Relaxed structures from a DFT study of Ge on Sb's site at the Ga core of the 90° Shockley partial in GaSb (F-43m)

They can include metastable forms and reference structures, such as a clean host or a free molecule. Learned potentials proposed many of the starting structures, and made any amorphous part.

The defect in the dipole's cell (Ga288GeSb287, charge +1), relaxed in r2SCAN:
576
Lattice="21.2393 -21.3152 0.0118 23.7565 21.3152 -0.032 0 0 17.3492" pbc="T T T"
Sb 22.121 -18.207 0.018
Ga 24.596 -17.308 0.02
Sb 24.488 -14.653 0.014
Sb 16.973 -14.635 0.014
Ga 19.482 -13.747 0.016
Ga 26.956 -13.726 0.013
Sb 11.881 -11.094 0.024
Sb 19.443 -11.085 0.011
Sb 26.922 -11.084 0.005
Ga 21.953 -10.205 0.008
Sb 29.428 -7.573 -0.003
Sb 21.984 -7.546 0.006
Ga 24.492 -6.657 0.003
Ga 31.918 -6.706 0.017
Ga 9.303 -6.625 0.017
Ga 16.98 -6.646 0.001
Sb 31.965 -4.055 0.016
Sb 9.211 -3.958 0.022
Sb 17.105 -3.984 -0.003
Sb 24.61 -3.996 0.001
Ga 4.146 -3.102 0.022
Ga 19.657 -3.106 -0.001
Ga 27.121 -3.1 -0.006
Sb 20.001 -0.458 0.004
Ga 1.228 0.45 0.04
Sb 22.857 3.104 -0.004
Sb 38.349 3.063 0.007
Ga 25.382 4.011 -0.005
Ga 40.845 4.02 -0.007
Ga 18.038 4.083 -0.01
Sb 33.098 6.605 0.025
Sb 18.08 6.707 0
Sb 25.502 6.668 -0.002
Ga 28.024 7.548 0.003
Ga 35.628 7.524 -0.003
Ga 20.565 7.576 -0.006
Sb 13.126 10.176 -0.014
Sb 20.58 10.219 0.001
Sb 28.064 10.212 -0.001
Ga 15.61 11.042 0.026
Ga 23.066 11.113 -0.007
Ga 30.581 11.097 0.013
Sb 23.024 13.767 -0.009
Sb 30.555 13.767 -0.003
Ga 18.053 14.571 -0.014
Ga 25.516 14.658 -0.01
Sb 25.408 17.314 -0.016
Ga 20.4 18.181 -0.014
Sb 3.774 -0.447 0.107
Ga 8.558 0.443 0.085
Ga 33.074 3.91 0.07
Sb 15.582 13.678 0.068
Ga 34.465 -3.264 0.189
Ga 15.137 0.705 0.178
Sb 34.983 -0.685 0.695
Ga 12.757 0.881 0.738
Sb 37.621 -0.658 1.92
Sb 13.208 -3.82 2.035
Sb 30.632 -11.114 2.149
Ga 13.159 -6.525 2.112
Ga 15.838 -3.045 2.134
Sb 31.102 -0.501 2.12
Sb 23.727 -0.446 2.147
Ga 26.279 0.46 2.091
Ga 42.51 0.473 2.142
Sb 11.896 3.05 2.078
Ga 7.039 4.043 2.139
Ga 14.285 4.122 2.14
Ga 9.422 7.573 2.104
Sb 18.388 -18.191 2.181
Ga 20.877 -17.292 2.186
Sb 20.752 -14.64 2.18
Sb 28.194 -14.633 2.165
Ga 15.656 -13.792 2.182
Ga 23.244 -13.755 2.177
Sb 15.65 -11.102 2.174
Sb 23.201 -11.1 2.172
Ga 33.128 -10.291 2.161
Ga 10.622 -10.162 2.196
Ga 18.175 -10.206 2.182
Ga 25.691 -10.206 2.174
Sb 33.114 -7.666 2.165
Sb 25.715 -7.555 2.169
Sb 10.63 -7.462 2.185
Sb 18.211 -7.532 2.185
Ga 20.74 -6.658 2.176
Ga 28.21 -6.679 2.162
Sb 5.455 -3.97 2.198
Sb 20.864 -3.995 2.182
Sb 28.303 -4.023 2.162
Ga 38.002 -3.273 2.169
Ga 30.796 -3.159 2.187
Ga 23.392 -3.095 2.166
Ga 7.963 -3.028 2.238
Sb 16.342 -0.421 2.222
Ga 18.858 0.453 2.192
Sb 4.6 3.098 2.178
Sb 19.148 3.105 2.169
Sb 26.638 3.106 2.151
Ga 36.934 3.86 2.169
Ga 21.648 4.002 2.168
Ga 29.209 3.968 2.16
Sb 29.297 6.642 2.163
Sb 36.884 6.57 2.158
Sb 14.348 6.736 2.169
Sb 21.764 6.657 2.166
Ga 16.845 7.549 2.174
Ga 31.841 7.505 2.207
Ga 24.263 7.562 2.166
Sb 16.851 10.183 2.189
Sb 24.305 10.221 2.166
Sb 31.868 10.201 2.181
Ga 19.328 11.083 2.171
Ga 26.81 11.115 2.166
Sb 19.288 13.729 2.17
Sb 26.787 13.778 2.162
Ga 21.762 14.633 2.162
Ga 29.295 14.681 2.17
Sb 21.65 17.286 2.152
Ga 24.119 18.193 2.15
Sb 23.773 20.852 2.162
Ga 35.588 -6.819 2.276
Ga 5.088 0.457 2.26
Sb 34.288 3.009 2.292
Sb 35.559 -4.188 2.377
Sb 7.688 -0.366 2.432
Ga 33.547 0.443 2.611
Ga 12.038 -2.872 4.234
Sb 41.225 -0.465 4.246
Ga 29.871 0.446 4.24
Ga 38.65 0.451 4.202
Sb 24.481 -14.656 4.346
Sb 16.97 -14.649 4.344
Ga 19.481 -13.76 4.345
Ga 26.959 -13.77 4.342
Sb 19.447 -11.099 4.342
Sb 26.908 -11.125 4.337
Ga 29.391 -10.262 4.321
Ga 14.391 -10.156 4.331
Ga 21.956 -10.216 4.34
Sb 21.989 -7.557 4.337
Sb 29.383 -7.629 4.329
Sb 14.408 -7.458 4.305
Ga 31.881 -6.853 4.333
Ga 24.492 -6.66 4.335
Ga 16.954 -6.601 4.347
Sb 31.881 -4.237 4.329
Sb 24.609 -4.004 4.329
Ga 19.615 -3.084 4.343
Ga 27.114 -3.111 4.326
Sb 27.383 -0.457 4.3
Ga 1.247 0.46 4.331
Ga 15.021 0.468 4.319
Ga 22.527 0.457 4.346
Sb 15.43 3.115 4.297
Sb 22.87 3.105 4.331
Sb 38.319 3.096 4.321
Sb 8.218 3.183 4.338
Ga 17.928 3.984 4.334
Ga 25.398 4.007 4.322
Ga 40.842 4.006 4.309
Ga 10.666 4.09 4.292
Sb 18.034 6.637 4.343
Sb 10.671 6.719 4.255
Sb 25.517 6.671 4.327
Ga 20.524 7.531 4.333
Ga 35.629 7.507 4.337
Ga 13.138 7.597 4.337
Ga 28.04 7.562 4.327
Sb 13.12 10.218 4.341
Sb 20.56 10.183 4.333
Sb 28.089 10.235 4.328
Ga 23.046 11.092 4.334
Ga 30.611 11.144 4.339
Sb 23.01 13.747 4.331
Sb 30.62 13.834 4.331
Ga 18.053 14.595 4.348
Ga 25.5 14.64 4.327
Sb 25.384 17.296 4.32
Ga 20.408 18.199 4.315
Sb 22.129 -18.203 4.352
Ga 24.603 -17.303 4.354
Sb 11.881 -11.106 4.357
Ga 9.387 -6.5 4.363
Sb 39.216 -4.073 4.363
Sb 17.036 -3.926 4.357
Sb 9.409 -3.786 4.371
Ga 4.113 -3.12 4.355
Sb 3.757 -0.462 4.355
Sb 19.967 -0.436 4.403
Sb 30.435 3.062 4.356
Sb 33.092 6.593 4.407
Ga 15.621 11.03 4.366
Sb 15.603 13.656 4.407
Ga 34.289 -3.291 4.542
Ge 12.753 -0.505 4.509
Ga 33.057 3.897 4.467
Ga 8.881 0.626 4.697
Sb 33.8 -0.697 5.067
Ga 11.151 0.616 5.865
Sb 31.149 -0.674 6.259
Sb 37.664 -0.506 6.434
Ga 42.489 0.457 6.42
Sb 11.831 3.137 6.431
Ga 9.432 7.562 6.446
Sb 18.36 -18.203 6.515
Ga 20.857 -17.307 6.518
Sb 20.739 -14.651 6.518
Sb 28.193 -14.622 6.521
Ga 23.235 -13.768 6.517
Ga 15.704 -13.741 6.512
Sb 15.674 -11.069 6.494
Sb 23.19 -11.112 6.512
Sb 30.635 -11.115 6.487
Ga 33.119 -10.256 6.522
Ga 10.622 -10.171 6.526
Ga 18.195 -10.194 6.506
Ga 25.68 -10.223 6.503
Sb 25.698 -7.574 6.504
Sb 33.109 -7.63 6.53
Sb 10.631 -7.473 6.527
Sb 18.228 -7.53 6.497
Ga 20.754 -6.657 6.502
Ga 28.192 -6.718 6.5
Ga 13.163 -6.552 6.492
Sb 28.254 -4.074 6.501
Sb 5.425 -4.006 6.515
Sb 20.876 -3.999 6.494
Sb 13.207 -3.845 6.478
Ga 30.742 -3.276 6.478
Ga 37.961 -3.171 6.51
Ga 7.919 -3.058 6.518
Ga 23.404 -3.101 6.497
Sb 23.742 -0.453 6.502
Ga 4.87 0.459 6.548
Ga 26.254 0.476 6.488
Sb 4.597 3.116 6.513
Sb 19.127 3.094 6.505
Sb 26.618 3.118 6.501
Ga 14.306 4.024 6.486
Ga 21.64 3.99 6.495
Ga 29.169 4.004 6.495
Ga 37.04 3.989 6.528
Ga 7.047 4.057 6.528
Sb 21.757 6.649 6.5
Sb 14.334 6.666 6.492
Sb 29.281 6.668 6.505
Sb 36.951 6.658 6.504
Ga 16.822 7.53 6.513
Ga 24.261 7.547 6.496
Ga 31.818 7.543 6.543
Sb 16.845 10.169 6.534
Sb 24.301 10.206 6.499
Sb 31.859 10.224 6.517
Ga 19.328 11.06 6.503
Ga 26.806 11.095 6.498
Sb 19.299 13.704 6.501
Sb 26.774 13.757 6.494
Ga 21.763 14.643 6.497
Ga 29.278 14.65 6.494
Sb 21.655 17.301 6.489
Ga 24.126 18.206 6.489
Sb 23.797 20.868 6.464
Ga 35.596 -6.805 6.58
Sb 35.566 -4.175 6.649
Ga 15.8 -3.005 6.555
Sb 7.36 -0.435 6.604
Ga 18.648 0.461 6.554
Sb 34.521 3.061 6.636
Sb 16.016 -0.341 6.687
Ga 35.237 0.488 6.946
Sb 10.999 -0.435 8.338
Ga 30.137 0.448 8.541
Sb 14.443 -7.511 8.639
Ga 11.706 -3.024 8.567
Sb 27.551 -0.462 8.587
Sb 41.384 -0.467 8.627
Ga 38.901 0.436 8.554
Ga 22.512 0.458 8.642
Sb 30.474 3.09 8.634
Ga 10.681 4.101 8.597
Sb 10.647 6.721 8.624
Sb 22.119 -18.206 8.688
Ga 24.594 -17.307 8.691
Sb 24.489 -14.652 8.684
Sb 16.974 -14.636 8.686
Ga 19.484 -13.748 8.688
Ga 26.956 -13.723 8.677
Sb 11.881 -11.096 8.698
Sb 19.444 -11.086 8.682
Sb 26.921 -11.082 8.674
Ga 14.404 -10.193 8.667
Ga 21.954 -10.207 8.68
Ga 29.414 -10.217 8.656
Sb 29.428 -7.572 8.67
Sb 21.985 -7.547 8.677
Ga 24.493 -6.659 8.675
Ga 31.918 -6.705 8.691
Ga 9.298 -6.632 8.696
Ga 16.981 -6.645 8.669
Sb 31.965 -4.055 8.69
Sb 39.207 -4.101 8.655
Sb 9.205 -3.968 8.701
Sb 17.104 -3.982 8.663
Sb 24.611 -3.998 8.671
Ga 4.144 -3.105 8.696
Ga 19.654 -3.107 8.667
Ga 27.122 -3.103 8.666
Sb 19.989 -0.459 8.651
Ga 1.23 0.452 8.704
Sb 8.262 3.119 8.678
Sb 22.855 3.103 8.668
Sb 38.35 3.063 8.681
Sb 15.522 3.234 8.681
Ga 33.075 3.909 8.744
Ga 25.381 4.01 8.668
Ga 40.846 4.02 8.666
Ga 18 4.059 8.675
Sb 33.098 6.603 8.699
Sb 18.07 6.69 8.68
Sb 25.5 6.666 8.671
Ga 28.022 7.546 8.677
Ga 35.628 7.522 8.671
Ga 13.132 7.562 8.656
Ga 20.554 7.567 8.671
Sb 13.125 10.186 8.661
Sb 20.576 10.212 8.676
Sb 28.061 10.209 8.674
Ga 15.61 11.048 8.701
Ga 23.062 11.109 8.667
Ga 30.578 11.092 8.689
Sb 15.583 13.683 8.743
Sb 23.022 13.764 8.666
Sb 30.55 13.762 8.673
Ga 18.054 14.574 8.66
Ga 25.514 14.656 8.664
Sb 25.406 17.313 8.658
Ga 20.402 18.183 8.659
Sb 3.776 -0.448 8.763
Ga 8.528 0.446 8.785
Ga 34.465 -3.263 8.863
Ga 14.921 0.677 8.982
Sb 34.984 -0.684 9.37
Ga 12.655 0.666 10.043
Sb 37.623 -0.656 10.594
Sb 13.232 -3.871 10.682
Sb 11.884 3.157 10.723
Sb 28.185 -14.616 10.835
Sb 15.651 -11.104 10.846
Sb 23.201 -11.1 10.846
Sb 30.627 -11.099 10.827
Ga 33.126 -10.285 10.836
Ga 25.692 -10.206 10.847
Sb 33.113 -7.661 10.841
Sb 25.715 -7.555 10.843
Ga 20.742 -6.66 10.847
Ga 28.211 -6.683 10.838
Ga 13.173 -6.558 10.773
Sb 20.868 -3.997 10.848
Sb 28.302 -4.025 10.837
Ga 38.003 -3.271 10.843
Ga 23.395 -3.097 10.837
Ga 15.858 -3.046 10.81
Sb 31.1 -0.501 10.795
Sb 23.73 -0.447 10.806
Ga 26.281 0.459 10.757
Ga 42.512 0.474 10.813
Sb 19.155 3.104 10.842
Sb 26.64 3.104 10.822
Ga 36.935 3.859 10.843
Ga 21.652 4.003 10.84
Ga 29.21 3.966 10.833
Ga 7.017 4.065 10.808
Ga 14.292 4.156 10.809
Sb 29.296 6.641 10.836
Sb 36.885 6.569 10.833
Sb 21.766 6.658 10.84
Sb 14.357 6.763 10.845
Ga 9.412 7.592 10.786
Ga 16.852 7.566 10.849
Ga 24.264 7.562 10.84
Sb 24.304 10.221 10.84
Ga 19.333 11.09 10.845
Ga 26.809 11.114 10.84
Sb 19.291 13.735 10.844
Sb 26.783 13.776 10.837
Ga 21.764 14.637 10.836
Ga 29.29 14.676 10.845
Sb 21.651 17.289 10.826
Ga 24.119 18.195 10.824
Sb 23.775 20.854 10.83
Sb 18.388 -18.19 10.855
Ga 20.878 -17.291 10.859
Sb 20.752 -14.639 10.853
Ga 15.657 -13.794 10.856
Ga 23.246 -13.754 10.851
Ga 10.622 -10.166 10.871
Ga 18.176 -10.209 10.853
Sb 10.633 -7.469 10.858
Sb 18.213 -7.536 10.854
Sb 5.446 -3.975 10.875
Ga 30.795 -3.16 10.861
Ga 7.952 -3.034 10.912
Sb 16.41 -0.43 10.87
Ga 5.045 0.458 10.933
Ga 18.904 0.451 10.858
Sb 4.586 3.103 10.852
Ga 31.841 7.503 10.881
Sb 16.857 10.196 10.864
Sb 31.868 10.198 10.855
Ga 35.588 -6.815 10.952
Sb 34.287 3.008 10.967
Sb 35.559 -4.185 11.052
Sb 7.622 -0.375 11.104
Ga 33.546 0.442 11.286
Sb 12.692 -0.391 12.549
Ga 12.076 -2.981 12.899
Sb 41.229 -0.463 12.921
Ga 29.866 0.446 12.914
Ga 38.653 0.452 12.877
Sb 15.448 3.11 12.946
Ga 10.671 4.108 12.915
Sb 10.66 6.734 12.936
Sb 22.124 -18.201 13.029
Ga 24.597 -17.301 13.034
Sb 24.479 -14.654 13.023
Sb 16.97 -14.647 13.021
Ga 19.482 -13.759 13.02
Ga 26.955 -13.764 13.019
Sb 11.882 -11.109 13.031
Sb 19.447 -11.098 13.017
Sb 26.906 -11.121 13.015
Ga 29.391 -10.263 13.007
Ga 14.394 -10.163 13.007
Ga 21.956 -10.215 13.015
Sb 21.988 -7.556 13.012
Sb 29.383 -7.63 13.01
Sb 14.413 -7.469 12.979
Ga 31.88 -6.853 13.01
Ga 24.491 -6.66 13.01
Ga 16.96 -6.616 13.02
Ga 9.386 -6.502 13.035
Sb 31.879 -4.236 13.006
Sb 39.217 -4.071 13.037
Sb 24.608 -4.004 13.004
Sb 17.057 -3.944 13.022
Sb 9.411 -3.789 13.039
Ga 4.108 -3.121 13.031
Ga 19.631 -3.09 13.015
Ga 27.113 -3.111 13.001
Sb 3.735 -0.463 13.035
Sb 27.377 -0.456 12.974
Ga 15.173 0.446 13.018
Ga 1.232 0.46 13.009
Ga 22.56 0.456 13.015
Sb 22.879 3.106 13.001
Sb 30.434 3.061 13.031
Sb 38.32 3.096 12.996
Sb 8.2 3.238 13.006
Ga 17.935 3.992 13.003
Ga 25.403 4.008 12.995
Ga 40.843 4.008 12.985
Sb 18.042 6.643 13.013
Sb 25.52 6.672 13.001
Ga 20.531 7.536 13.007
Ga 35.629 7.506 13.012
Ga 13.13 7.606 13.009
Ga 28.042 7.562 13.001
Sb 13.12 10.226 13.016
Sb 20.562 10.186 13.007
Sb 28.089 10.235 13.003
Ga 15.621 11.035 13.04
Ga 23.048 11.093 13.009
Ga 30.612 11.143 13.013
Sb 23.01 13.748 13.006
Sb 30.619 13.832 13.005
Ga 18.054 14.597 13.022
Ga 25.499 14.64 13.003
Sb 25.38 17.295 12.996
Ga 20.409 18.201 12.99
Sb 20.019 -0.446 13.062
Ga 33.056 3.896 13.142
Sb 33.092 6.592 13.082
Sb 15.604 13.66 13.082
Ga 34.288 -3.291 13.218
Ga 8.744 0.668 13.345
Sb 33.797 -0.697 13.742
Ga 11.039 0.649 14.296
Sb 31.146 -0.673 14.935
Sb 13.228 -3.865 15.15
Sb 37.665 -0.506 15.109
Ga 42.487 0.457 15.1
Sb 11.826 3.116 15.057
Ga 14.307 4.013 15.125
Ga 9.435 7.549 15.134
Sb 23.794 20.868 15.146
Sb 18.359 -18.203 15.192
Ga 20.857 -17.306 15.197
Sb 20.739 -14.65 15.196
Sb 28.187 -14.613 15.203
Ga 23.234 -13.767 15.195
Ga 15.703 -13.738 15.19
Sb 15.672 -11.065 15.176
Sb 23.189 -11.111 15.189
Sb 30.638 -11.124 15.173
Ga 33.118 -10.257 15.199
Ga 10.623 -10.17 15.199
Ga 18.195 -10.195 15.184
Ga 25.679 -10.223 15.183
Sb 25.697 -7.574 15.182
Sb 33.109 -7.631 15.207
Sb 10.635 -7.472 15.198
Sb 18.228 -7.532 15.177
Ga 20.753 -6.658 15.18
Ga 28.19 -6.716 15.178
Ga 13.171 -6.558 15.169
Sb 28.252 -4.072 15.178
Sb 5.426 -4.005 15.188
Sb 20.879 -4 15.174
Ga 30.741 -3.275 15.154
Ga 37.961 -3.171 15.185
Ga 7.919 -3.05 15.184
Ga 23.406 -3.1 15.175
Ga 15.827 -3.03 15.217
Sb 23.746 -0.452 15.188
Ga 4.84 0.454 15.233
Ga 18.743 0.455 15.219
Ga 26.256 0.477 15.167
Sb 4.591 3.114 15.191
Sb 19.145 3.098 15.169
Sb 26.618 3.119 15.177
Ga 21.653 3.994 15.166
Ga 29.169 4.005 15.171
Ga 37.041 3.989 15.203
Ga 7.035 4.072 15.201
Sb 14.332 6.66 15.155
Sb 21.765 6.653 15.173
Sb 29.281 6.669 15.18
Sb 36.951 6.658 15.179
Ga 16.821 7.528 15.18
Ga 24.267 7.549 15.17
Ga 31.818 7.544 15.217
Sb 16.844 10.168 15.206
Sb 24.303 10.208 15.173
Sb 31.86 10.225 15.191
Ga 19.327 11.059 15.177
Ga 26.808 11.097 15.172
Sb 19.298 13.704 15.175
Sb 26.775 13.758 15.169
Ga 21.762 14.643 15.172
Ga 29.279 14.651 15.167
Sb 21.654 17.3 15.165
Ga 24.125 18.206 15.165
Ga 35.595 -6.806 15.256
Sb 35.566 -4.175 15.324
Sb 7.32 -0.434 15.285
Sb 16.165 -0.374 15.309
Sb 34.521 3.061 15.311
Ga 35.237 0.488 15.62
Sb 10.984 -0.473 16.781
Ga 11.725 -3.038 17.229
Ga 30.136 0.45 17.218
Ga 38.899 0.435 17.23
Ga 29.415 -10.219 17.335
Sb 14.437 -7.497 17.329
Sb 39.205 -4.104 17.33
Sb 27.549 -0.459 17.268
Sb 41.382 -0.468 17.305
Ga 22.519 0.459 17.335
Sb 8.265 3.111 17.34
Sb 30.473 3.091 17.31
Sb 15.555 3.288 17.336
Ga 10.702 4.04 17.266
Sb 10.664 6.677 17.304
Ga 13.137 7.549 17.325
Ga 14.401 -10.182 17.351
